First-principles data

| Compound | System | Method | Remark | O K-edge absorption threshold (taken at a cross-section of 0.25 Mb) [eV] | O K-edge XAS centroid (528–548 eV) [eV] | 1st peak energy in O K-XANES (of 3 peaks) [eV] | Energy of the 2nd of 3 peaks in the O K-edge XANES [eV] | Energy position of peak 3 of 3 in the O K-edge absorption spectrum [eV] |
|---|---|---|---|---|---|---|---|---|
| non-crystalline InGaZnO4 formed by cooling at 3 kelvin per picosecond | O atom (neighbours Zn at 1.95 Å (which has 4 O), Ga at 1.97 Å (4 O), Zn at 2.02 Å (4 O), Zn at 2.18 Å (5 O)), quenched sample no. 2, free of defects, convolved with a 1 eV broadening function, energies calibrated on the observed peak of ZnO | LAK with a full core hole on r2SCAN geometries | such values missed their lab check; a learned potential made the glass | 532.05 | 538.22 | 534.8 | 537.7 | 545.3 |